{"formula": "Hf2Zr2C3As", "sg": "R-3m", "xc": "DFT (PBEsol)", "mean atomic volume [Å³/atom]": 14.1}
{"formula": "NiAuCu2In2", "sg": "P3m1", "xc": "WC", "mean atomic volume [Å³/atom]": 15.3}
{"formula": "LiGaAsCl", "sg": "I212121", "case": "-2% equibiaxial strain in (010)", "xc": "PET-MAD-S 1.6+D3(BJ) (machine-learned potential)", "strain-induced change in total energy [meV atom⁻¹]": 2.924, "average in-plane normal stress (+ tensile, − compressive) [GPa]": -1.103}
{"formula": "HfSiO4", "sg": "P-6m2", "case": "-1.5% equibiaxial strain in (0001)", "xc": "DFT (PBEsol)", "electron band mass [m0]": 0.66}
{"formula": "LiBeAs", "sg": "P4/nmm", "xc": "GLLB-SC", "electron band mass [m0]": 0.33}
{"formula": "ordered NaCuSe0.5Te0.5", "sg": "P4mm", "xc": "revPBE", "remark": "doubtful: it includes the strain energy of another functional's geometry", "formation energy [eV per atom]": -0.47}
{"formula": "Hf3Ti2Ga3", "sg": "P63/mcm", "case": "+1.6% equibiaxial strain in (0001)", "xc": "BLYP", "calculated energy gap [eV]": 0.00}
{"formula": "Lu2ScIn9", "sg": "P-3m1", "xc": "DFT (PBE)", "mean atomic volume [Å³/atom]": 24.2}
{"formula": "ordered Sr0.5Ca0.5ZrO3", "sg": "P4/mmm", "xc": "SCAN", "calculated E_g^dir [eV]": 4.215}
{"formula": "Al2BiPO8", "sg": "P222", "xc": "PBE+D3(BJ)", "calculated energy gap [eV]": 1.53}
{"formula": "ordered SnSe0.25S0.25Te0.5", "sg": "P4/mmm", "xc": "r²SCAN+rVV10", "mean atomic volume [Å³/atom]": 28.8}
{"formula": "Ga4Al2P3As3", "sg": "Cm", "case": "+2% axial strain in the [010] direction", "xc": "GFN1-xTB (tight binding)", "mean atomic volume [Å³/atom]": 22.8}
{"formula": "GeSiO4", "sg": "P21/c", "case": "+2% uniaxial strain along [001]", "xc": "DFT (PBEsol)", "electron band mass [m0]": 0.34}
{"formula": "tetragonal BaO2", "sg": "I4/mmm", "case": "+1.6% biaxial strain in the (100) plane", "xc": "PBE0@PBE", "calculated energy gap [eV]": 4.67}
{"formula": "PbGeS4", "sg": "Cmmm", "xc": "DFT (PBE)", "DOS within ~0.2 eV of E_F [states/eV per atom]": 0.455}
{"formula": "m-HfO2", "case": "+0.75% equibiaxial strain in (001)", "xc": "DFT (PBE)", "remark": "doubtful", "strain-induced change in total energy [meV atom⁻¹]": 1.503}